compound & symmetry & functional & shear sound speed (polycrystalline) [km/s] & Debye temperature from elastic constants [K] \\
\hline
Ge2CSn3Si2 & Cm & GFN1-xTB (tight binding) & 2.361 & 281.7 \\
orthorhombic Al$_{3}$Ni$_{2}$TaTiSi & Pmm2 & PBEsol & 2.894 & 401.8 \\
orthorhombic Ga$_{5}$N$_{3}$Se$_{2}$S & Pmm2 & PET-OMAD-S (machine-learned potential) & 3.279 & 433.9 \\
Ti3Ni5 & Amm2 & MACE-MPA-0 (machine-learned potential) & 2.665 & 383.3 \\
orthorhombic Ti$_{4}$Zr$_{3}$HfAs$_{4}$ & Amm2 & r²SCAN & 3.212 & 409.6 \\
orthorhombic GaIn$_{2}$Pt$_{5}$ & Pbam & r²SCAN & 1.386 & 184.9 \\
Al2InGaP3Sb & #38 & GFN1-xTB (tight binding) & 2.580 & 301.2 \\
orthorhombic Cu$_{3}$NiRuCo$_{2}$ & Amm2 & SevenNet-0 (machine-learned potential) & 2.089 & 308.2 \\
rhombohedral Sc$_{4}$SbAs$_{3}$O$_{12}$ & R3m & PBEsol & 2.763 & 379.7 \\
monoclinic Ga$_{4}$YLaCa$_{2}$Si$_{3}$Ge & Cm & MACE-MPA-0 (machine-learned potential) & 2.919 & 343.2 \\
monoclinic Mo$_{2}$Ba$_{4}$SO$_{7}$ & C2/m & PET-MAD-S 1.6 (machine-learned potential) & 2.749 & 357.5 \\
monoclinic Pb$_{3}$Co$_{2}$La$_{2}$GeSi$_{2}$ & C2 & MACE-MPA-0 (machine-learned potential) & 1.694 & 200.8 \\